Formula; System; Method; Remark; Quadrupole coupling C_Q of ¹⁷O [MHz]; Field-gradient asymmetry η
InGaZnO₄ (amorphous, low density, 5.53 g/cm³); "O atom (bonded to 1 In, 1 Ga and 1 Zn; 3.30 Å from the defect) at an O vacancy holding one H (charge -1; as H on metal; the missing O was bonded to 2 In and 1 Zn; nearest metals Zn at 1.7 Å, In at 1.7 Å, In at 2.3 Å, Zn at 3.2 Å and In at 3.3 Å)"; r2SCAN; "such values missed their lab check; a learned potential made the glass; metals trap two of the electrons, and in HSE06 such forms are almost never as stable as charge +1"; 4.07; 0.75